Simulation summary

- Ca₂Pd₃Al (No. 166): r2SCAN+rVV10 magnetization M 0.00 μB/atom
- Bi₁₅Mg₃₂VO₇₂ (No. 143): r²SCAN magnetization M 0.00 μB/atom
- Ge₃Si₁₃ (No. 1): HSE magnetization M 0.00 μB/atom
- Ni15Si24Bi (P3m1): r²SCAN magnetization M 0.00 μB/atom
- InSn₇ (No. 215): r²SCAN magnetization M 0.00 μB/atom
- Ag3(CO3)2 (P-1): HSE (remark: the magnetic order is undecided) magnetization M 0.00 μB/atom
- barium gallate (No. 14): r²SCAN magnetization M 0.00 μB/atom
- wurtzite InSb (P63mc): r²SCAN magnetization M 0.00 μB/atom
- LaAu₃Zn₂ (No. 63): r²SCAN magnetization M 0.00 μB/atom
- ScCdSn (No. 139): r2SCAN+rVV10 magnetization M 0.00 μB/atom
- CsLuHgTe3 (Cmcm): r2SCAN+rVV10 magnetization M 0.00 μB/atom
- Lu₄Pb₂C (No. 139): r²SCAN magnetization M 0.00 μB/atom